Within PBEsol, Rb2Sb2STeSe2 (P1) is found to have a B_0 of 13 GPa. Hf2N2Se (Immm, #71) was studied in LDA, where its B_0 equals 141 GPa. Within PBEsol, Ca3PbGa4O10 (P1, #1) is found to have a B_0 of 134 GPa. CsRb2BiF6 (R3, #146) was studied in HSE06, where its B_0 equals 22 GPa. Within PET-OMAD-S (machine-learned potential), Na3NbS2Se2 (Fmm2, #42) is found to have a B_0 of 25 GPa. Rb3YCl6 (R-3) was studied in HSE06, where its B_0 equals 14 GPa. Within rVV10, Si2SeS3 (P21) is found to have a B_0 of 19 GPa. Within PET-MAD-S 1.6 (machine-learned potential), WNbCSn (P-6m2, #187) is found to have a B_0 of 153 GPa.